Computed values

CHCCHC(a) → CCHC(a) + CH(a) on the nickel (111) surface was studied in r2SCAN+rVV10//rev-vdW-DF2 (remark: not checked against measurements), where its reaction energy for separately adsorbed reactants and products equals 0.58 eV.